DFT results

W2Ru5Co (Amm2) by OFR2 (remark: doubtful: the average over energy may be far from the value at the Fermi level itself, and can even change the other way) → density of states within about 0.2 eV of the Fermi level 0.883 states/eV per atom
Zr4Pt2NiPd (Pm, monoclinic), +1.6% equibiaxial strain in (001), other strain components zero by HSE06 → density of states within about 0.2 eV of the Fermi level 0.509 states/eV per atom, energy relative to the unstrained cell 10.57 meV/atom, mean in-plane stress, positive in tension 5.541 GPa